Task: estimate the r2SCAN + T-matrix and Boltzmann transport result for As replacing P in zinc-blende BP (neutral, 1e20 defects/cm³) (remark: this method missed its lab check).
Answer: mean inverse phonon lifetime at 1.5 THz from defect-induced force-constant changes alone 0.00038 ns⁻¹, mean inverse phonon lifetime at 2 THz from defect-induced force-constant changes alone 0.0012 ns⁻¹, mean inverse phonon lifetime at 3 THz from defect-induced force-constant changes alone 0.0073 ns⁻¹, mean inverse phonon lifetime at 4 THz from defect-induced force-constant changes alone 0.031 ns⁻¹, mean inverse phonon lifetime at 6 THz from defect-induced force-constant changes alone 0.41 ns⁻¹ and mean inverse phonon lifetime at 8 THz from defect-induced force-constant changes alone 3.0 ns⁻¹

Task: estimate the r2SCAN + T-matrix and Boltzmann transport result for Mo on In's site in zinc-blende InP [F-43m] (charge +1, 2 unpaired electrons, no free-carrier scattering, 1e20 defects/cm³) (remark: this method missed its lab check on dopants that give free carriers; the defect's scattering is probably a little low; leaves out scattering by the defect's spin or reorientation).
Answer: mean inverse phonon lifetime at 0.5 THz from defect-induced force-constant changes alone 0.0093 ns⁻¹, mean inverse phonon lifetime at 1 THz from defect-induced force-constant changes alone 0.36 ns⁻¹, mean inverse phonon lifetime at 1.5 THz from defect-induced force-constant changes alone 5.3 ns⁻¹, mean inverse phonon lifetime at 2 THz from defect-induced force-constant changes alone 26 ns⁻¹ and mean inverse phonon lifetime at 3 THz from defect-induced force-constant changes alone 30 ns⁻¹

Q: What does PBEsol (partly with r2SCAN force constants) + T-matrix and Boltzmann transport give for Be replacing In in InAs (charge -1, no free-carrier scattering, 1e20 defects/cm³) (remark: the same calculation in r2SCAN missed its lab check on dopants that give free carriers; the defect's scattering is probably a little low; the host's gap nearly or wholly closes in this functional)?
A: The mean inverse phonon lifetime at 0.5 THz from defect-induced force-constant changes alone is 0.043 ns⁻¹, the mean inverse phonon lifetime at 1 THz from defect-induced force-constant changes alone is 1.7 ns⁻¹, the mean inverse phonon lifetime at 1.5 THz from defect-induced force-constant changes alone is 38 ns⁻¹ and the mean inverse phonon lifetime at 2 THz from defect-induced force-constant changes alone is 37 ns⁻¹.

Task: estimate the PBEsol (partly with r2SCAN force constants) + T-matrix and Boltzmann transport result for Ge replacing B in c-BN (charge +1, no free-carrier scattering, 1e20 defects/cm³) (remark: the same calculation in r2SCAN missed its lab check on dopants that give free carriers; the defect's scattering is probably a little low; from a small supercell, whose images affect the defect strongly).
Answer: mean inverse phonon lifetime at 3 THz from defect-induced force-constant changes alone 0.034 ns⁻¹, mean inverse phonon lifetime at 4 THz from defect-induced force-constant changes alone 0.12 ns⁻¹, mean inverse phonon lifetime at 6 THz from defect-induced force-constant changes alone 0.72 ns⁻¹, mean inverse phonon lifetime at 8 THz from defect-induced force-constant changes alone 3.0 ns⁻¹, mean inverse phonon lifetime at 12 THz from defect-induced force-constant changes alone 34 ns⁻¹ and mean inverse phonon lifetime at 16 THz from defect-induced force-constant changes alone 77 ns⁻¹